We ran r²SCAN+rVV10 on an unsupported 7-cation-layer HfO2 (100) slab cleaved from the antipolar Pbca phase (indices based on a 10.0 × 5.2 × 5.0 Å unit cell, bare surfaces) (remark: not checked against measurements; the k-mesh can miss a band edge) and found that its χ (from bulk CBM, face with higher E_vac) is 3.02 eV and its electron affinity from the bulk CBM at the surface with the lower vacuum level is 2.81 eV.

We ran HSE06 on r²SCAN+rVV10 geometries on an unsupported (110) nanosheet comprising 2 cationic layers of t-Hf0.5Zr0.5O2 (P42/nmc) (hkl relative to a 3.6 Å × 3.6 Å × 5.2 Å cell, alternating Hf and Zr cation planes, each surface covered with 2 H2O per 26 Å² cell) (remark: not checked against measurements; sensitive to the arrangement of H; the k-mesh can miss a band edge) and found that its bulk-referenced electron affinity (average of the two surfaces) is 0.66 eV.

We ran one-shot HSE06 on r²SCAN+rVV10 orbitals and geometries on a substrate-free ZrO2 film with a thickness of 8 cation layers, cut parallel to the (011) plane of the polar Pca21 crystal (c-axis polarization, per 38 Å² cell: 2 extra F⁻ on the positive side, 2 F in place of O on the negative side) (remark: not checked against measurements; it may have no barrier to the lower form; only metastable; the k-mesh can miss a band edge) and found that its χ (bulk CBM, P⁺ surface) is 1.44 eV and its electron affinity χ of the negatively poled surface, referenced to the bulk conduction band minimum is 1.13 eV.

We ran one-shot HSE06 on r²SCAN+rVV10 orbitals and geometries on a freestanding (001)-oriented brookite (Pbca) TiO2 film 6 cation layers thick (indexed with a = 9.2 Å, b = 5.4 Å, c = 5.1 Å, clean slab biaxially strained by +2%) (remark: not checked against measurements; one-shot gaps come out too wide in this compound; the k-mesh can miss a band edge) and found that its average electron affinity (EA) of the top and bottom surfaces is 3.86 eV and its calculated bandgap energy (counting any surface states) is 4.39 eV.